DFT results

monoclinic Y<sub>2</sub>SiO<sub>5</sub>(10-1) with a cubic CsCl(100) overlayer by r2SCAN+rVV10 with HSE06 band edges → band offset VBM(CsCl) − VBM(Y<sub>2</sub>SiO<sub>5</sub>) -0.53 eV, band offset CBM(CsCl) − CBM(Y<sub>2</sub>SiO<sub>5</sub>) -0.50 eV
amorphous Ta2O5 on Ge by r2SCAN (remark: a learned potential made the glass; this method failed its lab check) → gate dielectric density 6.855 g/cm³, electronic contribution to the insulator's dielectric constant 3.909